Simulation summary

- intermetallic Nb<sub>4</sub>AlSn (space group #97): PBEsol elastic constant C33 249.6 GPa, elastic constant C44 74.04 GPa, Poisson's ratio (Hill average) 0.326, longitudinal speed of sound in a polycrystal 5.614 km/s, transverse speed of sound in a polycrystal 2.851 km/s, elastic Debye temperature 362.0 K
- hexagonal WC (space group P-6m2): HSE12s theoretical band gap 0.00 eV [experimental value: band gap = 0 eV (a metal, no gap)]
- Cs<sub>2</sub>CdSnTeSe<sub>3</sub> (space group #8): HSE06 lattice constant a 7.306 Å, lattice constant b 12.90 Å, lattice constant c 7.171 Å, density 4.917 g/cm³, mean distance to the nearest neighbour 2.876 Å
- W<sub>2</sub>S<sub>2</sub>SeTe (space group #156): rev-vdW-DF2 theoretical band gap 0.69 eV
- Au2CuSn (space group R3m): r²SCAN lattice constant a 4.345 Å, lattice constant c 13.88 Å, density 12.64 g/cm³, mean distance to the nearest neighbour 2.638 Å
- In6AlP3As4 (space group R3m): SevenNet-l3i5 (machine-learned potential) lowest optical phonon at the zone centre (negative if imaginary) -46.42 cm⁻¹
- ScNiCr<sub>2</sub>O<sub>6</sub> (scandium nickel chromium oxide) (space group #146): r²SCAN (remark: not the ground state) reflectance at 589 nm 18.42 %, refractive index at 589 nm 2.486, extinction coefficient at 589 nm 0.196, refractive index at 193 nm 1.967, extinction coefficient at 193 nm 1.300
- GdAu<sub>6</sub>Si<sub>2</sub> (gadolinium gold silicide) (space group #123): HSE06 spin polarisation near the Fermi level 1.56 %, largest spin moment on one atom 7.098 μB
- intermetallic Y<sub>3</sub>FeAl<sub>5</sub> (space group #189): PBEsol (remark: not the ground state) bulk modulus 84 GPa
- Sc4Sn3Ge (space group Pmm2), -1% uniaxial strain along [001]: r²SCAN longest distance from Sn to its first shell of neighbours 3.224 Å, mean transverse strain 0.161 %
- intermetallic DyCoGa<sub>5</sub> (space group #123): PBEsol+SOC net magnetic moment 0.64 μB per atom
- ZnZrF<sub>6</sub> (zinc zirconium fluoride) (space group #148): PBEsol volume 16.1 Å³ per atom
- La<sub>2</sub>CoSiGe (space group #8), -1.6% [100] uniaxial strain: r²SCAN longest distance from Ge to its first shell of neighbours 2.576 Å
- ZrTaS2Te2 (space group P3m1), -3.6% uniaxial strain along [1-100], other dimensions held: rev-vdW-DF2 density of states within about 0.2 eV of the Fermi level 0.589 states/eV per atom, energy relative to the unstrained cell 11.48 meV/atom, uniaxial stress, positive in tension -4.096 GPa
- CdGePSb (space group #24), lattice fixed to that of CdGePAs: PBEsol (remark: doubtful: the gap is so narrow that the bands may be inverted) hole mass (harmonic mean over directions) 0.084 m_e
- C<sub>6</sub>H<sub>6</sub>BFO<sub>2</sub> (space group #14), (010)-plane biaxial strain: +1%: rVV10 (remark: doubtful) mean electron effective mass 2.79 electron masses